With PBEsol, we obtain for a neutral N vacancy defect (site 2 of 3) in Sc₄InN₅ [R-3m, rhombohedral] (relative to the pure elements, supercell of 30 atoms) a formation energy E_f of 1.79 eV.

With PBEsol, we obtain for a neutral Ti vacancy defect (site 1 of 7) in HfTi₇Si₈ [Pm, monoclinic] (supercell of 32 atoms) a density of states N(E) averaged over approximately E_F ± 0.4 eV of 0.471 states/eV per atom.

With HSE06, we obtain for a sheet of GeSb2Te4 [R3m] (1 layer) a calculated band gap E_g of 0.60 eV.

Calculations on a Sb-for-S substitution in Mg₃SSe₂ [P3m1, trigonal] (1 out of 4) with PBE yield a net spin magnetic moment per cell of 0.997 μ_B and a largest on-site spin moment of 0.269 μ_B.

Calculations on fluorite-type PtSn2 [Fm-3m] with PBE yield a density of states N(E) averaged over approximately E_F ± 0.2 eV of 0.364 states/eV per atom and an avg. Fermi velocity v_F of 8.853 10⁵ m/s.

With PBEsol, we obtain for Mn₃Ir [P6₃/mmc, hexagonal] a density of states N(E) averaged over approximately E_F ± 0.2 eV of 1.065 states/eV per atom.

With PBEsol, we obtain for a (110)-oriented film of MgO (around 12 angstroms thick, outermost magnesium swapped out for zinc) an average nearest-neighbour interatomic distance of 2.061 Å, a geometric thickness (center to center of the outermost atoms) of 10.32 Å and a minimum distance d_min from a substitution site to any atom in the rest of the slab of 2.053 Å.

Calculations on the (110) surface of AlSb [F-43m] (13.1 Å film) with r2SCAN (remark: doubtful: it includes the strain energy of another functional's geometry) yield an E_surf of 0.66 J/m2.

With PBE+D3(BJ), we obtain for the (001) facet of B1 KF (8.1 Å thick film) an ionisation energy of 5.98 eV. Experimentally, KF (Fm-3m) has an ionisation energy of 10.44 eV (photoelectric threshold).

Calculations on the (010) facet of Na₆ZnGe₂ [C2/m, monoclinic] (10.4 Å thick film) with PBEsol (remark: doubtful) yield a work function φ of 3.15 eV.

Calculations on the (010) facet of β-NaFeO2-type MgSiN₂ (16.2 Å thick film) with HSE06@PBE yield a calculated band gap E_g of 4.27 eV. In experiments on bulk MgSiN2 (Pna21), the band gap is 5.6 eV (X-ray emission and absorption).

With PBE+D3(BJ), we obtain for an I-for-S substitution (next to 3 Ta) in TaWS₄ [P-6m2, hexagonal] (1 out of 16) a lattice parameter a of 3.244 Å, a lattice constant c of 12.36 Å, an average nearest-neighbor distance at the 3-coordinate dopant site of 2.815 Å and a relative change in mean atomic volume of 3.771 %.

With r2SCAN, we obtain for Al3GaPAs3 [Pm] (remark: doubtful: it includes the strain energy of another functional's geometry) a ΔE_f of -0.61 eV per atom.

Calculations on a Pd-for-Ru substitution in marcasite-type RuSb₂ ((001)-oriented, in-plane biaxial strain of -2.4%, 1 of 8 sites doped) with PBE yield a lattice parameter a of 5.874 Å, a unit-cell parameter b of 6.581 Å, a lattice constant c of 3.330 Å, an average nearest-neighbor distance at the 6-coordinate dopant site of 2.667 Å and a relative change in mean atomic volume of 1.763 %.

Calculations on Bi₂InSbTe₆ [Cm, monoclinic] with PBE+D3 (remark: doubtful: it includes the strain energy of another functional's geometry) yield a ΔE_f of -0.22 eV per atom.

With r2SCAN, we obtain for a (101)-oriented film of Ta₂Si (around 10 angstroms thick, outermost silicon swapped out for nickel) a work function φ of 4.34 eV.